DFT results

TASK on r²SCAN geometries gives InGaZnO4 (R3m) with H on 2.78% of the O sites (1.4×10²¹ cm⁻³) (crystal with Ga and Zn in separate layers, periodic array of neutral dopants, site beside 1 Ga and 3 Zn, at the undoped r2SCAN lattice, site symmetry m, no spin-orbit coupling) (remark: not checked against measurements) a shift of the valence band edge on doping (aligned at the host's cores) of -0.136 eV, a spectral weight kept by the valence band edge of 79 %, a share of the valence band edge on H of 0.0 %, a shift of the conduction band edge on doping (aligned at the host's cores) of 0.094 eV, a spectral weight kept by the conduction band edge of 94 % and a share of the conduction band edge on H of 1.8 %.
HSE06 on r²SCAN+rVV10 geometries gives Pbcn-phase Hf$_{0.5}$Zr$_{0.5}$O$_2$ with Al and Nb substituting 12.5% and 12.5% of the cations, respectively (stress-free, one quasi-random Hf12Zr12Al4Nb4O64 cell) (remark: not checked against measurements) a calculated band gap (counting any defect levels) of 4.8 eV.
RPBE on rescaled r²SCAN geometries gives IrAl in Pm-3m (remark: not checked against measurements) a bulk ballistic conductance per area at 300 K (along [100]) of 0.345 ×10¹⁵ S/m².
r²SCAN+rVV10 gives single Nb atom on unsupported 1H-phase MoS$_2$ monolayer with one substitutional O at an upper-face S site (at the transition state for passing through) a shortest Nb-Mo distance of 2.52 Å and a deformation energy of the sheet of 7.73 eV.